{"formula": "bare Cu(111)", "case": "C atom (bonded to 3 H and C; C-C 1.52 Å; one of 2 alike) of intact adsorbed Ti(OiPr)4, coverage 0.67 per nm²", "xc": "PBEsol ΔSCF on r2SCAN+rVV10 geometries", "remark": "its lab check passed, but had no case like this; the hole is probably overscreened in this small cell; a charge-transfer final state, so the main line may lie higher", "BE(C 1s) relative to the Fermi edge with single-line experimental calibration [eV]": 286.32}
{"formula": "clean NiSi(010) (Pnma setting, b the shortest axis)", "case": "C atom (bonded to 3 H and N; one of 4 alike) of intact adsorbed Hf(NEtMe)4, coverage 0.44 per nm²", "xc": "PBEsol ΔSCF on r2SCAN+rVV10 geometries", "remark": "its lab check passed, but had no case like this; the thin slab distorts; the surface is metastable, as it has a lower form; a charge-transfer final state, so the main line may lie higher", "BE(C 1s) relative to the Fermi edge with single-line experimental calibration [eV]": 286.28}
{"formula": "bare MgO(100)", "case": "C atom (in C5HF6O2; bonded to O and 2 C; one of 2 alike) of reacted hexafluoroacetylacetone (enol) (split into C5HF6O2 (on Mg) and H (on O)), coverage 0.71 per nm²", "xc": "r2SCAN ΔSCF on r2SCAN+rVV10 geometries", "remark": "its lab check passed, but had no case like this; other products may be lower; less sure, as electrons probably drifted into a level that the hole pulls down", "C 1s binding energy (referenced to the vacuum level of the adsorbate-free surface, calibrated to one measured line) [eV]": 292.23}
{"formula": "a-Si₃N₄ with 4.3 NH₂ sites and 4.3 NH sites per nm² of surface", "case": "C atom (in a molecule with no bond to the surface; bonded to 3 H and Si; one of 6 alike) of intact adsorbed SiMe3(NHSiMe3), coverage 0.86 per nm²", "xc": "r2SCAN ΔSCF on r2SCAN+rVV10 geometries", "remark": "its lab check passed, but had no case like this; one small patch, and a learned potential made the glass; the surface is metastable, as it has a lower form", "C 1s binding energy (referenced to the vacuum level of the adsorbate-free surface, calibrated to one measured line) [eV]": 288.27}
{"formula": "bare Mo(110) surface", "case": "C atom (bonded to H and 2 C, and to 2 Mo of the surface) of intact adsorbed NiCp2, coverage 0.89 per nm²", "xc": "PBEsol ΔSCF on r2SCAN+rVV10 geometries", "remark": "its lab check passed, but had no case like this; partly dissociated, with a bond stretched by over 18%; at best metastable, as a reacted form is lower", "BE(C 1s) relative to the Fermi edge with single-line experimental calibration [eV]": 284.26}
{"formula": "hydroxylated anatase TiO₂(001) surface (4.7 terminal OH/nm²)", "case": "C atom (bonded to 3 H and Al; one of 2 alike) of intact adsorbed AlMe2Cl, coverage 0.78 per nm²", "xc": "HSE06 ΔSCF on r2SCAN+rVV10 geometries", "remark": "its lab check passed, but had no case like this; the real surface's full reconstruction is left out; at best metastable, as a reacted form is lower", "C 1s binding energy (referenced to the vacuum level of the adsorbate-free surface, calibrated to one measured line) [eV]": 288.39}
{"formula": "ZnO(0001) (wurtzite, hydroxylated, 5.6 bridging OH/nm²)", "case": "C atom (in C2H5; bonded to 2 H and C, and to Zn of the surface) of reacted AlEt3 (split into C4H10Al (on O) and C2H5 (on Zn)), coverage 0.92 per nm²", "xc": "PBEsol ΔSCF on r2SCAN+rVV10 geometries", "remark": "its lab check passed, but had no case like this; the slab has an unscreened polarization field; the slab's own field lowers the top's lines by roughly 0.2 eV against the substrate's; other products may be lower", "C 1s binding energy (referenced to the vacuum level of the adsorbate-free surface, calibrated to one measured line) [eV]": 286.70}
{"formula": "bare (111) surface of cubic bixbyite In₂O₃", "case": "C atom (bonded to 3 F and C; one of 2 alike) of intact adsorbed hexafluoroacetylacetone (enol), coverage 0.56 per nm²", "xc": "PBEsol ΔSCF on r2SCAN+rVV10 geometries", "remark": "its lab check passed, but had no case like this", "C 1s binding energy (referenced to the vacuum level of the adsorbate-free surface, calibrated to one measured line) [eV]": 296.79}
{"formula": "bare, unpassivated (001) surface of the monoclinic polymorph of HfO₂", "case": "C atom (in C4H10Al; bonded to 2 H, C and Al, and to Hf of the surface) of reacted AlEt3 (split into C4H10Al (on Hf and O) and C2H5 (on Hf)), coverage 0.95 per nm²", "xc": "PBEsol ΔSCF on r2SCAN+rVV10 geometries", "remark": "its lab check passed, but had no case like this; the surface is metastable, as it has a lower form; other products may be lower", "C 1s binding energy (referenced to the vacuum level of the adsorbate-free surface, calibrated to one measured line) [eV]": 289.01}
{"formula": "α-cristobalite SiO2(101) with 4.9 single silanols per nm²", "case": "C atom (in a molecule with no bond to the surface; bonded to 4 C) of intact adsorbed dicobalt hexacarbonyl tert-butylacetylene, coverage 0.61 per nm²", "xc": "PBEsol ΔSCF on r2SCAN+rVV10 geometries", "remark": "its lab check passed, but had no case like this", "C 1s binding energy (referenced to the vacuum level of the adsorbate-free surface, calibrated to one measured line) [eV]": 290.82}
{"formula": "clean (101̄0) surface of AlN", "case": "C atom (in C12H10Co2O6; bonded to O, C and 2 Co) of reacted dicobalt hexacarbonyl tert-butylacetylene (rearranged), coverage 0.59 per nm²", "xc": "PBEsol ΔSCF on r2SCAN+rVV10 geometries", "remark": "its lab check passed, but had no case like this; other products may be lower; less sure, as electrons probably drifted into a level that the hole pulls down", "C 1s binding energy (referenced to the vacuum level of the adsorbate-free surface, calibrated to one measured line) [eV]": 291.23}
{"formula": "am-Al₂O₃ with a surface OH concentration of 7.2 per nm²", "case": "C atom (bonded to 3 H and N; one of 4 alike) of intact adsorbed Zr(NEtMe)4, coverage 0.45 per nm²", "xc": "r2SCAN ΔSCF on r2SCAN+rVV10 geometries", "remark": "its lab check passed, but had no case like this; one small patch, and a learned potential made the glass; the surface is metastable, as it has a lower form; at best metastable, as a reacted form is lower; a bond of the surface opens", "C 1s binding energy (referenced to the vacuum level of the adsorbate-free surface, calibrated to one measured line) [eV]": 290.50}
{"formula": "H/Ru(0001) (1 ML, fcc hollow)", "case": "C atom (bonded to 3 H, and to Ru of the surface) of intact adsorbed CH3, coverage 0.99 per nm²", "xc": "PBEsol ΔSCF on r2SCAN+rVV10 geometries", "remark": "at best metastable, as a reacted form is lower", "BE(C 1s) relative to the Fermi edge with single-line experimental calibration [eV]": 282.85}
{"formula": "Si(100)-2×1 surface saturated with H–Si–Si–OH dimers, all oriented the same way within a row", "case": "C atom (in a molecule with no bond to the surface; bonded to 3 H and C; one of 2 alike) of intact adsorbed acetone, coverage 0.85 per nm²", "xc": "HSE06 ΔSCF on r2SCAN+rVV10 geometries", "remark": "the surface is metastable, as it has a lower form; at best metastable, as a reacted form is lower", "C 1s binding energy (referenced to the vacuum level of the adsorbate-free surface, calibrated to one measured line) [eV]": 290.88}
{"formula": "bare, unpassivated (1̄11) surface of the monoclinic polymorph of ZrO₂", "case": "C atom (in C2F3O2; bonded to 2 O and C) of reacted CF3COOH (split into C2F3O2 (on Zr) and H (on O)), coverage 0.75 per nm²", "xc": "PBEsol ΔSCF on r2SCAN+rVV10 geometries", "remark": "its lab check passed, but had no case like this; other products may be lower; less sure, as electrons probably drifted into a level that the hole pulls down", "C 1s binding energy (referenced to the vacuum level of the adsorbate-free surface, calibrated to one measured line) [eV]": 293.85}
{"formula": "bare Ti(0001) surface", "case": "C atom (in C2H3O; bonded to O and C, and to 3 Ti of the surface) of reacted acetic acid (split into C2H3O (on Ti) and OH (on Ti)), coverage 0.84 per nm²", "xc": "PBEsol ΔSCF on r2SCAN+rVV10 geometries", "remark": "its lab check passed, but had no case like this; other products may be lower", "BE(C 1s) relative to the Fermi edge with single-line experimental calibration [eV]": 284.64}
{"formula": "clean (101̄0) surface of GaN", "case": "C atom (in C6H16NSi; bonded to 3 H and C; C-C 1.53 Å) of reacted SiH3(NiPr2) (split into C6H16NSi (on Ga and N) and H (on Ga)), coverage 1.01 per nm²", "xc": "PBEsol ΔSCF on r2SCAN+rVV10 geometries", "remark": "its lab check passed, but had no case like this; other products may be lower", "C 1s binding energy (referenced to the vacuum level of the adsorbate-free surface, calibrated to one measured line) [eV]": 289.76}
{"formula": "bare W(110) surface", "case": "C atom (in C2H6Al; bonded to 3 H and Al, and to W of the surface) of the adsorbed product of the step AlHMe2 → AlMe2* + H*, coverage 0.88 per nm²", "xc": "PBEsol ΔSCF on r2SCAN+rVV10 geometries", "remark": "its lab check passed, but had no case like this; the product may have lower forms", "BE(C 1s) relative to the Fermi edge with single-line experimental calibration [eV]": 283.49}
{"formula": "clean cubic TaN(100) in a distorted geometry", "case": "C atom (bonded to 3 H and N; C-N 1.45 Å) of intact adsorbed Sn(NMe2)4, coverage 0.65 per nm²", "xc": "RPBE ΔSCF on r2SCAN+rVV10 geometries", "remark": "its lab check passed, but had no case like this; the thin slab distorts; the surface is metastable, as it has a lower form; the slab is probably too thin, so it may be 0.4 eV off; at best metastable, as a reacted form is lower; the hole is probably overscreened in this small cell; a charge-transfer final state, so the main line may lie higher", "BE(C 1s) relative to the Fermi edge with single-line experimental calibration [eV]": 286.53}
{"formula": "hexagonal La₂O₃(0001) hydroxylated to 10.0 OH groups/nm²", "case": "C atom (bonded to O and 2 C) of intact adsorbed acetylacetone (enol), coverage 0.83 per nm²", "xc": "r2SCAN ΔSCF on r2SCAN+rVV10 geometries", "remark": "its lab check passed, but had no case like this; one of several forms of this termination; the surface is metastable, as it has a lower form; at best metastable, as a reacted form is lower; a bond of the surface opens; a little less sure, as it converged slowly", "C 1s binding energy (referenced to the vacuum level of the adsorbate-free surface, calibrated to one measured line) [eV]": 289.97}
{"formula": "bare InP(110)", "case": "C atom (bonded to 3 H and C; one of 2 alike) of intact adsorbed iPrOH, coverage 0.68 per nm²", "xc": "HSE06 ΔSCF on r2SCAN+rVV10 geometries", "remark": "its lab check passed, but had no case like this", "C 1s binding energy (referenced to the vacuum level of the adsorbate-free surface, calibrated to one measured line) [eV]": 290.00}
{"formula": "uncovered (100) face of Si₀.₅Ge₀.₅, reconstructed into asymmetric dimers with primitive (2×2) periodicity", "case": "C atom (in C4H10AlO; bonded to H, O and 2 C) of reacted AlMe2(OiPr) (split into C4H10AlO (on Ge and Si) and CH3 (on Si)), coverage 0.82 per nm²", "xc": "HSE06 ΔSCF on r2SCAN+rVV10 geometries", "remark": "its lab check passed, but had no case like this; one random arrangement of the alloy; other products may be lower; less sure, as electrons probably drifted into a level that the hole pulls down", "C 1s binding energy (referenced to the vacuum level of the adsorbate-free surface, calibrated to one measured line) [eV]": 292.24}
{"formula": "Pt(111) with one fcc-bound O atom per four top-layer Pt atoms (2×2 periodicity)", "case": "C atom (in C9H9O3Ru; bonded to 2 H, C and Ru; C-C 1.44 Å, C-Ru 2.21 Å) of the adsorbed product of the step Ru(dmbd)(CO)3 → C9H9O3Ru* + H* (Ru(dmbd)(CO)3 dissociates at a C-H bond of one of the diene's methyls; dmbd = 2,3-dimethylbutadiene), coverage 0.94 per nm²", "xc": "r2SCAN ΔSCF on r2SCAN+rVV10 geometries", "remark": "its lab check passed, but had no case like this; the program warned about the relaxation's electronic state; the product may have lower forms", "BE(C 1s) relative to the Fermi edge with single-line experimental calibration [eV]": 283.18}
{"formula": "β-phase Ga₂O₃ (010) facet with a hydroxyl layer of 5.8 terminally bound and 5.8 bridge-bonded OH per nm²", "case": "C atom (in CH3O3S; bonded to 3 H and S) of the adsorbed product of the step OH* + MeSO3H → O3SMe* + H2O, coverage 0.73 per nm²", "xc": "r2SCAN ΔSCF on r2SCAN+rVV10 geometries", "remark": "its lab check passed, but had no case like this; the product may have lower forms", "C 1s binding energy (referenced to the vacuum level of the adsorbate-free surface, calibrated to one measured line) [eV]": 290.69}